* Sn2Pd5Mn3(01-15) surface [R-3m, #166]: r²SCAN surface energy 1.37 J m⁻²
* Ta7AgBa8O16N8(1 1 0) surface [P4mm, #99]: r²SCAN surface energy 0.93 J m⁻²